Computed values

With optB86b-vdW, we obtain for the (100) face of palladium tin phosphide Pd₂SnP (Pnma) (thickness t = 13.8 Å) a density of states within about 0.2 eV of the Fermi energy of 0.423 states/eV per atom.
With PBEsol, we obtain for intermetallic Pd₄Ag₂Hg (Immm) a longitudinal wave speed c_L in a polycrystal of 4.195 km/s, a polycrystalline shear wave velocity of 1.934 km/s and a Debye temperature derived from elastic moduli of 258.6 K.
With r2SCAN, we obtain for neutral Laᵢ in sodium strontium lanthanum bromide NaSrLaBr₆ (P3) (relative to the pure elements, supercell of 27 atoms) a formation energy of 1.8 eV.
Calculations on intermetallic VPd₆Cu₅(010) surface (Cmmm) (thickness t = 11.7 Å) with r2SCAN+SOC (remark: doubtful: it includes the strain energy of another functional's geometry) yield a γ_surf of 1.6 J/m2.
Calculations on NaBa₂O₆At (Fm3̄m) with PET-MAD-S 1.6+D3(BJ) (machine-learned potential) yield a Hill-averaged shear modulus G_H of 56.89 GPa, a Young's modulus (Voigt–Reuss–Hill average) of 139.7 GPa, an elastic tensor component C11 of 171.9 GPa, an elastic tensor component C12 of 42.39 GPa, an elastic tensor component C44 of 52.18 GPa and a Voigt-Reuss-Hill Poisson ratio ν_VRH of 0.228.
Calculations on the magnesium zirconium antimonide MgZrSb (P4/nmm) with SevenNet-0 (machine-learned potential) yield a Hill-averaged shear modulus G_H of 12.35 GPa, a Young's modulus (Voigt–Reuss–Hill average) of 34.22 GPa, an elastic tensor component C11 of 54.39 GPa, an elastic tensor component C12 of 34.59 GPa, an elastic tensor component C13 of 54.91 GPa and an elastic tensor component C33 of 117.8 GPa.
Calculations on a neutral Te vacancy (next to 3 Cr) in InCr3VTe8 (R3m) (26-atom cell, from the pure elements) with r2SCAN+rVV10 (remark: doubtful: it includes the strain energy of another functional's geometry) yield a formation energy of 1.9 eV.
With PET-OMat-S (machine-learned potential), we obtain for intermetallic La₂Pt₈NiPd (P6̄m2) a Hill-averaged shear modulus G_H of 72.19 GPa, a Young's modulus (Voigt–Reuss–Hill average) of 189.1 GPa, a highest phonon frequency at q = 0 for the cell used in the calculation of 255.7 1/cm, an energy relative to the composition-weighted average of LaPt₄Ni and LaPt₄Pd in their P6/mmm forms of 14.13 meV per atom, a Voigt-Reuss-Hill Poisson ratio ν_VRH of 0.310 and a longitudinal wave speed c_L in a polycrystal of 4.181 km/s.
With LDA, we obtain for CuAlSTe (Ama2) (remark: doubtful: it includes the strain energy of another functional's geometry) a formation energy from the elements of -0.5 eV atom⁻¹.
With PET-MAD-S 1.6 (machine-learned potential), we obtain for intermetallic Ag₄Al₅ (P1̄) a volume per atom of 16 Å³/atom.
Calculations on the (10-10) surface of RuB (P63/mmc) (9.8 Å film) with r2SCAN yield a density of states within about 0.2 eV of the Fermi energy of 0.355 states/eV per atom.
Calculations on a neutral Ga interstitial in Ga3AlAs4 (P21) (64-atom cell, from the pure elements) with r2SCAN+D4 (remark: doubtful: it includes the strain energy of another functional's geometry) yield a formation energy of 2.4 eV.
Calculations on intermetallic Mg₄LaCu (P6̄2m) with r2SCAN yield a unit-cell edge length a of 10.41 Å and a lattice parameter c of 4.469 Å.
With r2SCAN, we obtain for neutral Al_Ni (4-fold site) in intermetallic YNi₂Al₂ (I4/mmm) (supercell of 30 atoms) a density of states within about 0.4 eV of the Fermi energy of 0.647 states/eV per atom.
Calculations on intermetallic YGaAl₂ (P4/mmm) with BEEF-vdW yield a density of states within about 0.4 eV of the Fermi energy of 0.343 states/eV per atom.
Calculations on Pt_Sn in CdSnP₂ chalcopyrite (1 out of 8) with PBEsol yield a computed energy gap between occupied and unoccupied states of 0.000 eV.
Calculations on A15 V₃Pt with r2SCAN+SOC yield a density of states within about 0.4 eV of the Fermi energy of 1.138 states/eV per atom.
Calculations on rock-salt NpS(001) surface (thickness t = 10.8 Å) with MVS yield a computed band-gap energy of 0.0 eV.
Calculations on the uranium osmium silicide UOs₂Si₂ (C2/m) with PBEsol yield a density of states within about 0.4 eV of the Fermi energy of 1.199 states/eV per atom and a max. atomic spin moment m_s of 1.398 μB.
With HISS, we obtain for Sn2Pb19S15Se6 (P1) (close pair) a computed largest spacing between adjacent energy levels near the Fermi level of 0.656 eV and a computed energy gap between occupied and unoccupied states of 0.656 eV.
Calculations on neutral V_La in lanthanum rhodium germanide LaRh₄Ge₂ (P4₂/mnm) (relative to the pure elements, supercell of 28 atoms) with r2SCAN+SOC (remark: doubtful: it includes the strain energy of another functional's geometry) yield a formation energy of 3.9 eV.
With PBEsol, we obtain for the (110) surface of Hf2ZnIn (P4/mmm) (10.7 Å film) a vacuum work function of 4.0 eV.
Calculations on the (010) face of niobium palladium silicide NbPdSi (Pnma) (thickness t = 9.4 Å) with HSE06 yield a computed band-gap energy of 0.0 eV.
With r2SCAN, we obtain for Na_Zr (site 1 of 2) in zirconium titanium carbide Zr₄TiC₅ (C2/m) (1 out of 12) a unit-cell edge length a of 5.703 Å, a unit cell dimension b of 3.295 Å, a lattice parameter c of 13.53 Å, an average distance from the impurity site to the 6 nearest atoms of 2.486 Å and a volume change per atom of 0.707 %.
Calculations on TiNiAl6 (C2) with PBEsol yield a density of states within about 0.4 eV of the Fermi energy of 0.416 states/eV per atom.
Calculations on the (010) face of molybdenum nickel boride MoNiB₂ (P2₁/m) (thickness t = 12.1 Å) with PBEsol yield a density of states within about 0.2 eV of the Fermi energy of 0.390 states/eV per atom.
Calculations on intermetallic LaYAgZn(110) surface (P4mm) (thickness t = 5.1 Å) with PBEsol yield a density of states within about 0.2 eV of the Fermi energy of 1.359 states/eV per atom.
With r2SCAN, we obtain for Y₈P₃Se₄S (R3̄m) a unit-cell edge length a of 8.020 Å and a lattice parameter c of 20.03 Å.
Calculations on Zn substituting for In (site 2 of 3) in Ca2AgIn8 (P4/mmm) (1 in 32) with PBEsol yield a density of states within about 0.4 eV of the Fermi energy of 0.430 states/eV per atom.
With PBEsol, we obtain for MnNi₃TeSe₃ (R3m) a density of states within about 0.4 eV of the Fermi energy of 0.664 states/eV per atom.
Calculations on Sn_Mg in intermetallic MgSc₃Au₂ (Pmc2₁) (1 out of 4) with r2SCAN yield a unit-cell edge length a of 4.677 Å, a unit cell dimension b of 8.408 Å, a lattice parameter c of 6.362 Å, an average distance from the impurity site to the 13 nearest atoms of 3.202 Å and a volume change per atom of 0.103 %.
With PBEsol, we obtain for RbNaHgF6 (P312) a frequency of the lowest Γ-point optical mode (negative values denote imaginary frequencies) of 44.57 1/cm.